Computed values

We ran r2SCAN on Nb<sub>2</sub>Rh<sub>3</sub>Pt (Cmmm) and found that its D(E<sub>F</sub>) is 0.77 per eV per atom.
When Y<sub>3</sub>Rh<sub>9</sub>Ga<sub>3</sub>Si<sub>2</sub> (P-62m) is calculated with r2SCAN, the D(E<sub>F</sub>) is 0.39 per eV per atom.